{"compound": "AcSbTe", "space_group": "P4/nmm", "system": "element: Sb", "method": "r2SCAN, calibrated", "isomer shift of ¹²¹Sb [mm/s]": -1.31}
{"compound": "YSbBr₆", "space_group": "R3̄", "method": "r2SCAN+rVV10, calibrated", "isomer shift of ¹²¹Sb [mm/s]": -9.68}
{"compound": "Rb₃Sb₂Cl₉", "space_group": "P3̄m1", "method": "r2SCAN+rVV10, calibrated", "isomer shift of ¹²¹Sb [mm/s]": -9.57}